When Pd5Au in C2/m is calculated with r²SCAN, the volume is 15.3 Å³ per atom.
When the (110) surface of Sc2Zr3C4 in C2/m (12.5 Å film) is calculated with vdW-DF3-opt2, the work function is 3.72 eV.
When a Pt_Fe center in NbFeNiGa in I-4m2 (1 out of 8) is calculated with GGA-PBEsol, the lattice constant a is 3.867 Å, the lattice constant c is 6.921 Å, the mean distance from the doped site to its 12 nearest neighbours is 2.696 Å and the change in volume per atom is 1.636 %.
We ran OFR2 on pentaniobium trisilicide in Fmmm and found that its density of states within about 0.4 eV of the Fermi level is 0.420 states/eV per atom.
When Ir5ZnAl4 in P4/mmm is calculated with PET-OMat-S (machine-learned potential), the elastic constant C44 is 121.5 GPa, the Poisson's ratio (Hill average) is 0.274, the longitudinal speed of sound in a polycrystal is 5.259 km/s, the transverse speed of sound in a polycrystal is 2.933 km/s and the elastic Debye temperature is 405.9 K.
When Sr4Mg5La (101) in P4/mmm (film thickness 12.0 Å) is calculated with HSE, the calculated band gap is 0.00 eV.
We ran HISS on substitutional vanadium on the Ti site in HfTi2B4 in Immm (1 out of 10) and found that its density of states within about 0.4 eV of the Fermi level is 0.200 states/eV per atom.
When CsRbPtC2 (11-20) in P3m1 (film thickness 8.2 Å) is calculated with HSE12, the electron affinity is 1.43 eV.
We ran r²SCAN on Nb substituting for La in rhombohedral LaGaO3 in R-3c (1 in 6) and found that its net spin moment of the cell is 2 μB.
We ran r²SCAN on a Mn_V center in V2GaC MAX phase (1 out of 16) and found that its density of states within about 0.4 eV of the Fermi level is 0.541 states/eV per atom, its spin polarisation near the Fermi level is -2.83 %, its net spin moment of the cell is 2.07 μB and its largest spin moment on one atom is 2.793 μB.
We ran r²SCAN on Ta2SnO6 (010) in C2/m (film thickness 3.8 Å) and found that its calculated band gap is 2.23 eV.
We ran AM05 on a neutral V_Zr center in ZrPd2Si2 in I4/mmm (25-atom simulation cell) and found that its density of states within about 0.4 eV of the Fermi level is 0.561 states/eV per atom.
When CaPtAuAl2 in P4/nmm is calculated with PET-OMAD-S (machine-learned potential), the bulk modulus is 96 GPa.
We ran GGA-PBEsol on Au3Sn2Ge2 in C2/m (remark: doubtful: it relaxed to a cell whose proportions differ from the given one's by over 8%; without LO-TO splitting) and found that its highest zone-center phonon is 210 cm⁻¹.
We ran HSE on ordered Cd0.6Zn0.4S (100) in C2 (film thickness 13.4 Å) and found that its calculated smallest direct gap is 2.129 eV.
When a neutral Au vacancy (site 5 of 7) in Au13Cu3 in Amm2 (32-atom cell, Au-rich) is calculated with HSE (remark: doubtful: it includes the strain energy of another functional's geometry), the formation energy is 0.78 eV.